Computed values

| compound | space group | system | method | remark | result |
|---|---|---|---|---|---|
| clean InSb(110) | - | reaction Sb(CH3)3(g) → Sb(CH3)2* + CH3* (dissociative adsorption; Sb(CH3)2 goes to the Sb atom and CH3 to the In atom) at two bonded surface atoms (bare In and bare Sb), 1.80 nm² cell | r2SCAN+rVV10 | - | Bader charge on the reacting In atom in the transition state 0.58 e; Bader charge on the reacting C atom in the transition state -0.35 e |
| beta-Ga2O3 | C2/m | As on Ga's site, on the Ga site with 6 O neighbours at a mean 2.00 Å, net spin 1 μB at charge +1 and 0 μB at charge 0, in a metastable form at charge +1 | HISS | one charge is never the lowest (negative U); the host also self-traps holes; such values missed their lab check | emission linewidth at 0 K for hole capture by the 0 charge state 0.54 eV |
| short-circuited oxide capacitor of tetragonal PbTiO3 (001) (P4mm) on SrRuO3(001) and under SrMoO3(001), both electrodes with SrO termination | - | 17 cation planes thick, ending in TiO2, cubic perovskite SrRuO3 and cubic perovskite SrMoO3 strained to fit the film, abrupt single-domain model, polarized away from the top interface, reached by spontaneous reversal from the opposite polarity, planes counted from the interface that the polarization points away from | r2SCAN+rVV10 | not checked against measurements | out-of-plane polar cation–anion displacement in cation layer 1 0.28 angstrom; out-of-plane polar cation–anion displacement in cation layer 2 0.31 angstrom; out-of-plane polar cation–anion displacement in cation layer 3 0.25 angstrom; out-of-plane polar cation–anion displacement in cation layer 4 0.31 angstrom; out-of-plane polar cation–anion displacement in cation layer 5 0.25 angstrom; out-of-plane polar cation–anion displacement in cation layer 6 0.32 angstrom |
| amorphous HfO2 with 6.7 OH groups/nm² | - | N atom (bonded to 2 C and Ta; one of 4 alike) of intact adsorbed Ta(NMe2)5, adsorbed at a surface density of 0.84 × 10¹⁴ per cm² | HSE06 ΔSCF on r2SCAN+rVV10 geometries | not checked against measurements; one small patch, and a learned potential made the glass; a bond of the surface opens | N 1s core-level shift vs. N bonded to 2 C and Ta in gas-phase Ta(NMe2)5, averaged over 5 such atoms -0.49 eV |
| Al3Ru2 | I4/mmm, No. 139 | Be diffusion via vacancies, on the Al sublattice, in a pair with one Al vacancy | r2SCAN | - | Bader charge on Be in the most stable configuration 1.43 e; magnetic moment of the beryllium atom in the minimum-energy configuration 0 μB; defect relaxation volume in the ground state -11.7 Å3; shortest Be-Ru distance in the lowest-energy state 2.38 angstrom; shortest Be-Al distance in the lowest-energy state 2.62 angstrom |
| the aqueous cleavage of the In-N bond of In(OH)2(H2O)-NHIn(OH)2(H2O) (a cluster model of InN) by HF2⁻ | - | 3 further explicit waters, etchant at 1 mol/L, a path on which the metal first binds the new group | ωB97M-V/SMD//B3LYP-D4 | this method missed its lab check; includes the metal's uptake of water; the metal may hold too few waters; forms with a further bridge, which can be much lower, were left out | G_rel of the product complex (25 °C, reference: infinitely separated reactants) -74.2 kJ/mol |
| the gas-phase ligand exchange GaF3 + SnCl4 → GaClF2 + SnCl3F | - | - | ωB97M-V//ωB97X-D3(BJ) | not checked against measurements | ΔH_rxn at 298 K -4.0 kJ/mol; molar Gibbs energy change on reaction at 100 °C and a pressure of 1 bar -12.4 kJ/mol; molar Gibbs energy change on reaction at 200 °C and a pressure of 1 bar -14.8 kJ/mol; molar Gibbs energy change on reaction at 300 °C and a pressure of 1 bar -17.2 kJ/mol; molar Gibbs energy change on reaction at 400 °C and a pressure of 1 bar -19.6 kJ/mol |
| fluorinated bixbyite In2O3(111), F areal density 3.4 × 10¹⁴ cm⁻² | - | ligand transfer F* + Ga(NMe2)3 → NMe2* + GaF(NMe2)2, which hands NMe2 to a top In atom (originally bonded to 3 O and 3 F), cell area 1.78 nm² | r2SCAN+rVV10 | not checked against measurements; its electronic state is in doubt; the product has a lower form | net reaction energy including product desorption, relative to the separated reactants 1.19 eV; desorption energy of the product molecule 2.48 eV |
| elimination of the cyclopentadienyl ligand from surface-bound Al(N(CH3)2)2(cyclopentadienyl), leaving Al(N(CH3)2)2* and cyclopentadienyl* on the Al-terminated (100) face of NiAl | - | - | rev-vdW-DF2 | this method puts whole depositions too far uphill; an adsorbate's ring lies on the surface, and has nearly left its metal | reaction energy E_rxn, non-interacting separate adsorbates -0.37 eV |
| amorphous In-Zn-O with In:Zn = 1:3 | - | Zn atom (neighbours O at 1.87, 1.89 and 1.90 Å; nearest metal Zn at 2.72 Å; 3.52 Å from the defect) at interstitial H (charge +1; as a hydroxyl; nearest metals Zn at 2.3 Å, Zn at 2.5 Å, In at 2.6 Å, In at 2.9 Å and Zn at 2.9 Å) | r2SCAN | such values missed their lab check; a learned potential made the glass; includes a lasting rearrangement of the glass | ⁶⁷Zn C_Q 54.7 MHz; η_Q 0.21 |
| pristine W(110) | - | O atom (in OH; bonded to H, and to 3 W of the surface) of the adsorbed product of the step H2O → OH* + H* (H2O dissociates at a bond to H), adsorbed at a surface density of 0.88 × 10¹⁴ per cm² | RPBE ΔSCF on r2SCAN+rVV10 geometries | its lab check passed, but had no case like this; the product may have lower forms | O 1s core-level binding energy relative to E_F (calibrated against one experimental peak) 532.66 eV |
| polar Pca2₁ HfO2 with cation-site fractions of 3.12% La and 3.12% P | - | unstressed, disorder represented by a single Hf30LaPO64 quasirandom cell | LDA | not checked against measurements | mean electronic dielectric constant 5.09 |